{"compound": "monoclinic (NH4)5KTa6Cl20", "space_group": "No. 8", "method": "r2SCAN", "shear modulus μ [GPa]": 6, "Young modulus [GPa]": 15}
{"compound": "cubic TeO3", "space_group": "No. 204", "method": "r2SCAN", "shear modulus μ [GPa]": 113, "Young modulus [GPa]": 264}
{"compound": "rhombohedral Y2TiO2N2", "space_group": "No. 160", "method": "r2SCAN", "shear modulus μ [GPa]": 85, "Young modulus [GPa]": 220}
{"compound": "tetragonal Be3SiB2", "space_group": "No. 122", "method": "r2SCAN", "shear modulus μ [GPa]": 195, "Young modulus [GPa]": 419}
{"compound": "PaFe2", "space_group": "Fd-3m", "method": "r2SCAN", "shear modulus μ [GPa]": 31, "Young modulus [GPa]": 86}
{"compound": "cubic Ti6AlSb (titanium aluminum antimonide)", "space_group": "No. 200", "method": "PBEsol", "shear modulus μ [GPa]": 45.5, "Young modulus [GPa]": 122}
{"compound": "YZn11", "space_group": "Pm-3m", "method": "PBEsol", "shear modulus μ [GPa]": 57, "Young modulus [GPa]": 143}
{"compound": "Na3CdBiO", "space_group": "Cmcm", "method": "r2SCAN+rVV10", "shear modulus μ [GPa]": 14, "Young modulus [GPa]": 37}
{"compound": "orthorhombic BCN", "space_group": "No. 44", "method": "r2SCAN", "shear modulus μ [GPa]": 442, "Young modulus [GPa]": 971}
{"compound": "MgFe4Al2Si", "space_group": "P4/mmm", "method": "r2SCAN", "shear modulus μ [GPa]": 79, "Young modulus [GPa]": 197}
{"compound": "orthorhombic MnIrSi (manganese iridium silicide)", "space_group": "No. 62", "method": "r2SCAN", "shear modulus μ [GPa]": 92, "Young modulus [GPa]": 236}
{"compound": "tetragonal Ni-Pt compound Ni9Pt", "space_group": "No. 123", "method": "r2SCAN", "shear modulus μ [GPa]": 102, "Young modulus [GPa]": 266}
{"compound": "trigonal Bi2O3 (bismuth oxide)", "space_group": "No. 143", "measured": "Bi2O3 (β (tetragonal)): Young's modulus = 90 GPa (490 nm film on fused quartz, (021) oriented, nanoindentation)", "method": "r2SCAN", "shear modulus μ [GPa]": 9, "Young modulus [GPa]": 22}
{"compound": "cubic Fe-Rh-Pd compound Fe4Rh3Pd", "space_group": "No. 229", "method": "r2SCAN", "shear modulus μ [GPa]": 51.9, "Young modulus [GPa]": 143}
{"compound": "tetragonal ordered CdTe0.5Se0.5", "space_group": "No. 122", "method": "r2SCAN+rVV10", "shear modulus μ [GPa]": 14, "Young modulus [GPa]": 38}
{"compound": "orthorhombic NbCoB (niobium cobalt boride)", "space_group": "No. 62", "method": "r2SCAN", "shear modulus μ [GPa]": 160, "Young modulus [GPa]": 401}